With spin-polarized r2SCAN+rVV10 on geometries relaxed without spin, we obtain for an MFM capacitor at V = 0 (film: Pca21 HfO2 (001), both electrodes: TiN (111) with Ti termination) (8 cation planes thick, rock-salt TiN strained to fit the film, abrupt single-domain model, polarization counted from cubic fluorite, with 1/2 O added and 1/2 H added for each outermost cation at its top interface, polarized away from the top interface) (remark: not checked against measurements; includes any change in the interface's reconstruction) a ΔEOH relative to the stoichiometric interface, O2 and H2 references at 0 K, uncorrected of -6.10 eV per OH added. Calculations on a polar o-phase (Pca21) Hf0.5Zr0.5O2 (111) layer between two grounded Rh (111) contacts (6 cation planes thick, ordered alloy, fcc Rh strained to fit the film, abrupt single-domain model, polarization counted from cubic fluorite, with 1/2 O added and 1/2 H added for each outermost cation at its top interface, polarized toward the top interface) with LDA on r2SCAN+rVV10 geometries (remark: not checked against measurements; includes any change in the interface's reconstruction) yield a ΔEOH relative to the stoichiometric interface, O2 and H2 references at 0 K, uncorrected of -3.30 eV per OH added. With LDA on r2SCAN+rVV10 geometries, we obtain for a shorted capacitor of polar (Pca21) Hf0.5Zr0.5O2 (001) between RuAl(110) electrodes (8 cation planes thick, ordered alloy, CsCl-type RuAl strained to fit the film, abrupt single-domain model, polarization counted from cubic fluorite, with 1/2 O added and 1/2 H added for each outermost cation at its top interface, polarized toward the top interface) (remark: not checked against measurements; includes any change in the interface's reconstruction) a ΔEOH relative to the stoichiometric interface, O2 and H2 references at 0 K, uncorrected of -4.89 eV per OH added.